Simulation summary

ordered K₀.₅Li₀.₅HgF₄ [#2] by DFT-r2SCAN → energy separation to the next valence band of the same spin 0.00 eV
Ag₂Cr₂GeS₆ [#12] by DFT-r2SCAN → energy separation to the next valence band of the same spin 0.11 eV
C7H11MnN2O4P [P21] by r²SCAN+rVV10 → energy separation to the next valence band of the same spin 0.40 eV
Ca₃Th₂PuP₆ [#12] by r²SCAN+rVV10 → energy separation to the next valence band of the same spin 0.14 eV
KCmGeS₄ [#4] by r²SCAN+rVV10 → energy separation to the next valence band of the same spin 0.06 eV
Cu₂CoSiS₄ [#31] by DFT-r2SCAN → energy separation to the next valence band of the same spin 0.20 eV
Gd2W2O9 [P-1] by DFT-r2SCAN → energy separation to the next valence band of the same spin 0.13 eV
Ba2CeAg5S6 [C2/m] by DFT-r2SCAN → energy separation to the next valence band of the same spin 0.91 eV, energy separation between the spin-up and spin-down valence-band maxima 0.94 eV
RbEu₃F₁₀ [#225] by DFT-r2SCAN → energy separation to the next valence band of the same spin 0.00 eV, energy separation between the spin-up and spin-down valence-band maxima 1.27 eV
RbRuS2 [C2/c] by r²SCAN+rVV10 → energy separation to the next valence band of the same spin 0.27 eV
CdMnPa₂O₈ [#5] by DFT-r2SCAN → energy separation to the next valence band of the same spin 0.16 eV
GdDyCu₂O₄ [#164] by DFT-r2SCAN → energy separation to the next valence band of the same spin 0.00 eV